Computed values

PBEsol run on InScN2 (space group P-4m2) finished: n_avg (long-wavelength limit, mean over directions) = 2.624